Calculated properties

When an ordered monolayer of the phosphonic acid C11H25O3P (R-PO(OH)2 → RPO3H* + ½ H2, R = undecyl) on bare Co(0001) (3.17 molecules per nm², 1 per cell) is calculated with optB88-vdW on rev-vdW-DF2 geometries (remark: not checked against measurements; uncertain by about 0.2 μB), the FM slab spin moment difference, coated minus uncoated is 0.1 μB per molecule.